Calculated properties

IrCl(CO)3 adsorbed on Si-terminated IrSi(011) (axes b < a < c) precovered with 10.2 H per nm² (1.57 nm² cell) was studied in optB88-vdW//rev-vdW-DF2 (remark: the same calculation in rev-vdW-DF2 missed its lab check on clean surfaces; the layer rearranges into a higher form than its reference, and a lower one may exist), where its ΔE_ads (negative for stable adsorption) equals -1.89 eV.

Si₂H₆ on Co/Si-terminated CoSi(100) + 0.6 iPr-dad/nm² precoverage (1.56 nm² cell, iPr-dad: 1,4-diisopropyl-1,4-diazabutadiene) was studied in rev-vdW-DF2 (remark: this method missed its lab check on clean surfaces; it may split as it lands), where its ΔE_ads (negative for stable adsorption) equals -2.44 eV.

HNMe2 adsorbed on diamond(111), with one H on each top C atom (molecular adsorption, coverage 1.14 nm⁻²) was studied in RPBE-D3//r2SCAN+rVV10 (remark: not checked against measurements), where its binding energy to the surface (negative if bound) equals -0.26 eV.

CH₃OH adsorbed on Ru(0001) precovered with trimethylenemethane at 2.9 per nm² (1.02 nm² cell, tmm: trimethylenemethane) was studied in RPBE//rev-vdW-DF2 (remark: the same calculation in rev-vdW-DF2 missed its lab check on clean surfaces), where its ΔE_ads (negative for stable adsorption) equals 0.05 eV.

Within optB88-vdW//rev-vdW-DF2, CH₃CH(CH₃)OH on (CH₃)₃CN/Mo(110) at a precoverage of 2.9 (CH₃)₃CN/nm² (simulation cell of 1.75 nm² in the surface plane) (remark: the same calculation in rev-vdW-DF2 missed its lab check on clean surfaces) is found to have a ΔE_ads (negative for stable adsorption) of -0.61 eV.

CH₂CHCHCCH₂ on Al/Cu-terminated η2-CuAl(001) (axis setting b < c < a) was studied in rev-vdW-DF2 (remark: this method missed its lab check), where its ΔE_ads (negative for stable adsorption) equals -2.55 eV and its ΔE_form (ref. CH₄(g) and H₂(g)) equals 4.64 eV.

trisilylamine adsorbed on hydroxylated β-Ga2O3(010), with 5.8 terminal OH and 5.8 bridging OH per nm² (coverage 0.73 per nm², intact) was studied in ωB97M-V//r2SCAN+rVV10 (remark: not checked against measurements), where its binding energy to the surface (negative if bound) equals -0.83 eV.

Within RPBE//rev-vdW-DF2, the C₂H₄/RhAl(110) adsorption system (Al/Rh-terminated, 5.9 AlCl/nm² preadsorbed) (simulation cell of 1.01 nm² in the surface plane) (remark: the same calculation in rev-vdW-DF2 missed its lab check on clean surfaces) is found to have a ΔE_ads (negative for stable adsorption) of 0.45 eV and a change in adsorption energy relative to the clean surface (positive = weaker binding) of 0.90 eV.

Within RPBE//rev-vdW-DF2, CO2 adsorbed on Ru/Si-terminated CsCl-type RuSi(110) precovered with 6.2 CO per nm² (simulation cell of 0.97 nm² in the surface plane) (remark: the same calculation in rev-vdW-DF2 missed its lab check on clean surfaces) is found to have a ΔE_ads (negative for stable adsorption) of 0.10 eV and a change in adsorption energy relative to the clean surface (positive = weaker binding) of 0.02 eV.

Within RPBE//rev-vdW-DF2, Ir(EtCp)(chd) adsorbed on Ir(211) precovered with 7.7 CO per nm² (1.82 nm² cell, chd: 1,3-cyclohexadiene) (remark: the same calculation in rev-vdW-DF2 missed its lab check on clean surfaces; an adsorbate's ring lies on the surface, and has nearly left its metal) is found to have a ΔE_ads (negative for stable adsorption) of 2.79 eV and a change in adsorption energy relative to the clean surface (positive = weaker binding) of 4.71 eV.

Within rev-vdW-DF2, the SiH₄/NiSi(111) adsorption system (Ni/Si-terminated, 2.6 PF₃/nm² preadsorbed) (simulation cell of 1.16 nm² in the surface plane) (remark: this method missed its lab check on clean surfaces) is found to have a ΔE_ads (negative for stable adsorption) of -0.30 eV and a change in adsorption energy relative to the clean surface (positive = weaker binding) of -0.03 eV.

Within rev-vdW-DF2, C2H2 adsorbed on Si-terminated Mo3Si(110) precovered with 17.7 Si per nm² (1.35 nm² cell) (remark: this method missed its lab check on clean surfaces; the search may have missed a lower arrangement of the layer) is found to have a ΔE_ads (negative for stable adsorption) of -2.38 eV and a change in adsorption energy relative to the clean surface (positive = weaker binding) of -0.08 eV.

RhCl₃ on CH₃/Rh(111) at a precoverage of 7.0 CH₃/nm² (simulation cell of 1.01 nm² in the surface plane) was studied in r2SCAN+rVV10//rev-vdW-DF2 (remark: the same calculation in rev-vdW-DF2 missed its lab check on clean surfaces; the slab's lower magnetic state isn't used), where its ΔE_ads (negative for stable adsorption) equals -3.86 eV.

RhF₅ on Si-terminated MnP-type RhSi(011) (cell axes b < a < c) pre-covered with 7.6 F/nm² (simulation cell of 1.58 nm² in the surface plane) was studied in RPBE//rev-vdW-DF2 (remark: the same calculation in rev-vdW-DF2 missed its lab check on clean surfaces; the surface itself rearranges; the layer rearranges into a higher form than its reference, and a lower one may exist; an adsorbed state may be short-lived; the search may have missed a lower arrangement of the layer), where its ΔE_ads (negative for stable adsorption) equals -2.61 eV and its change in adsorption energy relative to the clean surface (positive = weaker binding) equals 2.86 eV.

Ta(NMe2)5 adsorbed on bare monoclinic HfO2(001) (molecular adsorption, coverage 0.95 nm⁻²) was studied in RPBE-D3//r2SCAN+rVV10 (remark: not checked against measurements; partly dissociated, with a bond stretched by over 18%; the clean slab may have lower forms; at best metastable, as a reacted form is lower in r2SCAN+rVV10), where its binding energy to the surface (negative if bound) equals -2.03 eV.

Within optB88-vdW//rev-vdW-DF2, MoO2Br adsorbed on Mo/Si-terminated tetragonal MoSi2(110) (remark: the same calculation in rev-vdW-DF2 missed its lab check) is found to have a ΔE_ads (negative for stable adsorption) of -4.61 eV and a formation energy referenced to solid Mo and gas-phase HBr, H₂O and H₂ of -3.21 eV.